compound, space group, case, method, vacuum work function [eV]
rhombohedral Fe6 Ga1, "R-3m, rhombohedral", (01-15) facet, DFT-r2SCAN, 3.84